Within r2SCAN, interstitial Cr diffusion in Ta in #229 (remark: this method missed its lab check) is found to have an E_saddle,max − E_sub of 3.44 eV.